Calculated properties

[PBEsol at r2SCAN's lattice] β-Si3N4, Ge_Si-H_i associate, charge +1, C1 symmetry, local vibrational mode: the 2nd highest of 4, a bend or wag of H across its bond to N: harmonic wavenumber ν̃ = 1355 cm^-1
[rev-vdW-DF2] otherwise hydrogen-covered silicon (110) face, band of the symmetric Ge-H stretch of GeH3 bonded to Si (one mode per cell) at the reacting site after the step GeH4(g) → GeH3* + H* (at two bonded surface atoms (bare Si and bare Si)), slab model with a cell area of 1.3 nm² (remark: the product may have lower forms): band position (harmonic approximation) = 2032 cm^-1